Calculated properties

Calculations on Nb₆IrGa (Pm-3, No. 200) with r²SCAN yield an ε2 at 3 eV excluding the intraband (Drude) term of 20 and an ε2 at 5 eV excluding the intraband (Drude) term of 11.